Simulation summary

With evGW0 from r²SCAN, we obtain for TiNb3O6 (R-3) a least direct gap by evGW0 of 1.59 eV.

Calculations on t-LaVO4 with r²SCAN+rVV10 yield a density-of-states mass of the electrons of 1.24 mₑ, a density-of-states mass of the holes of 8.04 mₑ, an electrons' least distance to the next band, among the states near their edge of 0.65 eV, an electron mass in the lightest direction of 1.13 mₑ, an electron mass in the heaviest direction of 1.37 mₑ and a distance from the electrons' edge to the other spin's of 0.00 eV.

Calculations on tantalum sulfide (Ta2S) (Pbcm) with r²SCAN yield an energy of formation of -0.71 eV/atom.

With r²SCAN, we obtain for terbium beryllium germanide (Tb3Be2Ge4) (C2/m) a density of 7.77 g/cm³, an energy above competing phases of -17 meV/atom and a states at Fermi level of 0.25 per eV per atom.